crystal	symmetry	system	theory	remark	result
adsorbed SiH3OCH3 on ZrSi2(021) (axes c < a < b) with Si termination	-	-	rev-vdW-DF2	this method missed its lab check	adsorption energy (negative values indicate binding) -0.90 eV; reaction energy of formation from gaseous CH4, H2O, SiH4 and H2 -0.42 eV
zinc-blende ZnSe	-	zinc-site tin, net magnetization 1 μB (q = +1), 0 μB (q = 0)	r2SCAN	such values missed their lab check	reorganization energy in charge state +1, from the optimized geometry of charge state 0 0.37 eV; mean number of phonons emitted (Huang–Rhys factor) on relaxing in charge state +1 from the charge 0 geometry 19; effective vibrational quantum ħΩ at charge +1 along the generalized coordinate Q between charge states +1 and 0 18 meV; reorganization energy in charge state 0, from the optimized geometry of charge state +1 0.38 eV; mean number of phonons emitted (Huang–Rhys factor) on relaxing in charge state 0 from the charge +1 geometry 20; effective vibrational quantum ħΩ at charge 0 along the generalized coordinate Q between charge states +1 and 0 17 meV
Mg-doped, O-deficient Pca2_1 ZrO2 with Mg on 3.12% of cation sites and O vacancies on 1.56% (charge-compensating) plus 1.56% (uncompensated) of the O sites	-	0 GPa, one Zr31MgO62 quasirandom supercell, spatially uniform +P to −P switching, tetragonal pathway	HSE06 on r²SCAN+rVV10 geometries	not checked against measurements	transition-state energy for polarization switching, relative to the initial polar state 37.0 meV per formula unit
Al(CH3)3 adsorbate on the Al termination of Al3Ta(110) with an existing CH3O adlayer (8.6 CH3O nm⁻²)	-	A = 1.4 nm²	r²SCAN+rVV10//rev-vdW-DF2	the same calculation in rev-vdW-DF2 missed its lab check on clean surfaces; an adsorbed state may be short-lived; the layer has a lower arrangement that the search missed; it binds differently on the clean surface	ΔE_ads relative to the clean surface (positive = weaker adsorption) 0.88 eV
monoclinic Ga2O3	-	zinc–lithium complex (Zn_Ga–Li_Ga), charge 0, spin 1/2, on the Ga site with 4 O at a mean 1.84 Å and the Ga site with 4 O at a mean 1.84 Å, about C1 symmetry, nucleus: Ga with 6 O at 1.94 to 2.09 Å, 1.98 Å from the atom with the most spin	HSE06	the isotropic part lacks core polarization	isotropic hyperfine parameter a(⁶⁹Ga) -54.6 MHz; ⁶⁹Ga anisotropic hyperfine parameter b (A∥ = a + 2b) 0.45 MHz
cubic Rh	Fm-3m	uniaxial tension along [111] superimposed on a constant hydrostatic pressure of 4 GPa, other stress components relaxed, stress and strain relative to the hydrostatic state	r2SCAN	not checked against measurements; run without spin, though a magnetic state lies lower at the highest stress; approximate; only a few wavevectors were tested	Cauchy stress at the first lattice instability (soft-phonon type) 32.6 GPa; tensile engineering strain at first instability 9.2 %
orthorhombic TiSi2	Cmcm	vacancy-mediated migration of cobalt, Si-site substitution plus Si vacancy, a < c < b cell convention	optB86b-vdW on r²SCAN geometries	not checked against measurements; activation energies built on it missed their lab check	migration barrier within the (010) plane 1.16 eV; upper bound on the barrier to 3D long-range migration, Em 2.39 eV; energy of the highest solute–vacancy exchange transition state above the lowest-energy solute–vacancy pair 1.16 eV
Cl on N's site beside a vacancy of N in free-standing monolayer h-BN	-	-	r²SCAN+rVV10 + spin-orbit coupling	the conduction band edge is a weakly bound state; such values missed their lab check	Ec − ε(2+/+) 7.04 eV; Ec − ε(+/0) 4.41 eV; Ec − ε(0/−) 2.04 eV
transition state of the gas-phase reaction Mo((CH3)3CN)2(N(CH3)2)2 + SiH3OH → Mo((CH3)3CN)2(N(CH3)2)(OSiH3) + HN(CH3)2	-	singlet path; second reactant: a molecular model of a lone silanol, in its smallest model; surface modeled: silica	ωB97X-D3(BJ)	-	d(H–N) of the forming bond 1.33 Å; MBO of the forming H–N bond 0.37
amorphous SiO2 terminated with 2.1 OSiMe3 and 2.1 OH per nm²	-	O atom (in C3H6O; bonded to C, and to Si of the surface) of reacted acetone (turned into C4H9O (with CH3 from the slab, on Si)), surface coverage 0.69 nm⁻²	PBEsol ΔSCF on r²SCAN+rVV10 geometries	not checked against measurements; one small patch, and a learned potential made the glass; the surface is metastable, as it has a lower form; other products may be lower	core-level O 1s binding-energy shift (relative to O bonded to C in gaseous acetone) -1.36 eV
monoclinic HfO2	-	niobium–aluminum complex (Nb_Hf–Al_Hf), minimum-energy configuration at every charge state	HSE06	the pair may not be bound; the supercell may bias an open shell's anisotropy; its two charges lie on unlike sites or axes; not checked against measurements	ε(-1/-2) − E_VBM at ΔV/V = -1.5% (hydrostatic) 4.782 eV; ε(-1/-2) − E_VBM at ΔV/V = +1.5% (hydrostatic) 4.629 eV; defect level E(-1/-2) − Ev, (001) biaxial strain of -2% 4.931 eV; defect level E(-1/-2) − Ev, (001) biaxial strain of +2% 4.506 eV; CTL (-1/-2) referenced to the valence band edge at -1% strain, uniaxial loading along [100] 4.771 eV; CTL (-1/-2) referenced to the valence band edge at +1% strain, uniaxial loading along [100] 4.624 eV
Mg segregant at the N-terminated Ir(111)/TiN(111) coincidence interface	-	areal solute density 1/1.02 nm⁻², commensurate 16:13 surface cells, θ = 13.9°, ε(TiN) = 0.8%, 0.8%	r2SCAN	this method missed its lab check; an idealized interface, with no sites tried inside the TiN	solute-induced change in the work of separation per solute atom in the Rice-Wang model, solute on the TiN side after fracture (negative = embrittling) -0.10 eV; ΔW_sep (solute on the TiN fracture surface) -0.02 J/m^2
rutile (TiO2)	-	molybdenum at an interstitial site	r2SCAN	the spin is unsure; a lower state may be missing	number of unpaired electrons in the +2 charge state 2; number of unpaired electrons in the +1 charge state 1; number of unpaired electrons in the 0 charge state 0.0; Mo local moment for q = +2 (PAW sphere) 1.43 Bohr magnetons; Mo local moment for q = +1 (PAW sphere) 0.87 Bohr magnetons
amorphous In-Ga-Zn-O (In:Ga:Zn = 2:1:1)	-	H atom (neighbours Zn at 1.66 Å (which has 3 O), In at 1.82 Å (4 O); nearest O at 2.37 and 2.72 Å) at an O vacancy with one H 3.4 Å away (charge -1; as H on metal; the missing O was bonded to 3 In and 1 Zn; the metals nearest to the vacant site are Ga at 1.6 Å, In at 1.7 Å, In at 2.4 Å, Zn at 3.0 Å and In at 3.6 Å)	HSE06 on r²SCAN geometries	such values missed their lab check, which had only other elements; a learned potential made the glass; metals trap two of the electrons, and in HSE06 such forms are almost never as stable as charge +1	²H QCC (C_Q) 0.065 MHz; asymmetry parameter η of the electric field gradient tensor 0.43
cubic Y2O3	Ia-3	Al on Y's site next to N on O's site, charge +4, C1 symmetry, atom: the defect's N, with 2 O, 1 Al and 2 Y as neighbours	r2SCAN	-	highest local vibrational mode (LVM) frequency with only this atom allowed to move 975 cm-1; ν̃_E (intermediate-stiffness axis, all other atoms fixed) 752 cm-1; lowest principal Einstein frequency of the atom with the rest of the lattice held fixed 348 cm-1
β-Si3N4(0001) with 6.0 NH2/nm² and 6.0 NH/nm²	-	band of the Si-N stretch of NH2 bonded to Hf and Si (3 modes per cell) at the reacting site before the step N-H* + N-Hf(NH2)3* → (N)2Hf(NH2)2* + NH3 (earlier: HfCl4 binds at N-H and loses Cl as HCl, then NH3 replaces the grafted group's Cl with NH2, releasing HCl (three times)), simulation cell of 1.5 nm²	r²SCAN+rVV10	such values missed their lab check in r2SCAN+rVV10	position of the band's lowest-lying mode in the harmonic approximation 787 cm-1; max. harmonic freq. in the band 793 cm-1